Calculated properties

LDA gives a neutral P interstitial in CsTaP2O8 in C2/m (48-atom cell, from the pure elements) (remark: doubtful: it includes the strain energy of another functional's geometry) a defect formation enthalpy ΔH$_f$ of 3.02 eV. HSE06 predicts that a neutral niobium vacancy (next to 7 Nb and 1 Ta) in monoclinic Ta$_3$Nb$_8$ in C2/m, no. 12 (Ta-rich limit, 33-atom supercell) (remark: doubtful: it includes the strain energy of another functional's geometry) has a defect formation enthalpy ΔH$_f$ of 3.06 eV. MACE-MPA-0 (machine-learned potential) gives a neutral hydrogen interstitial defect in rhombohedral Ca$_2$Rh$_3$Ni in R$\bar{3}$m, no. 166 (24-atom simulation cell, with respect to the elemental phases) a defect formation enthalpy ΔH$_f$ of -0.43 eV. PET-OMat-S (machine-learned potential) gives a neutral Zn interstitial in Zn3SbI3 in Pm (28-atom cell, from the pure elements) a defect formation enthalpy ΔH$_f$ of 1.33 eV.